Calculated properties

r2SCAN meta-GGA predicts that the (10-12) trigonal Ti$_{3}$C$_{2}$N surface [#164] has an electron work function of 3.68 eV.